Simulation summary

formula	space group	case	functional	electron affinity [eV]
SnCaBa	#62	(010)-oriented surface, slab thickness = 10.5 Å	DFT-PBEsol	2.51